PBEsol predicts that SnInF6 (R-3) has a V/N of 18.2 Å3/atom.
r2SCANh gives WSrON2 (Pna21) a net magnetic moment μ of 0.00 μB/atom.